DFT results

When Ti on Si's site next to interstitial C in 4H-SiC in P63mc (4H polytype, charge 0, on the Si site with 4 C at 1.88 to 1.89 Å and the C site with 4 Si at 1.89 Å) is calculated with r2SCAN (remark: such values missed their lab check), the initial-state contribution to the Si 2p XPS binding-energy shift from the pristine crystal, averaged over 2 atoms 2.9 Å from the defect centre is 0.23 eV, the initial-state contribution to the C 1s XPS binding-energy shift from the pristine crystal, averaged over 2 atoms 3.1 Å from the defect centre is 0.03 eV, the initial-state contribution to the Si 2p XPS binding-energy shift from the pristine crystal, averaged over 2 atoms 3.6 Å from the defect centre is -0.04 eV, the defect-induced change in the 1s binding energy of one carbon atom 3.7 Å from the center of the defect (initial-state model, relative to the perfect crystal) is 0.37 eV, the defect-induced change in the 2p binding energy of one silicon atom 3.9 Å from the center of the defect (initial-state model, relative to the perfect crystal) is -0.25 eV and the defect-induced change in the 2p binding energy of one silicon atom 4.4 Å from the center of the defect (initial-state model, relative to the perfect crystal) is 0.25 eV.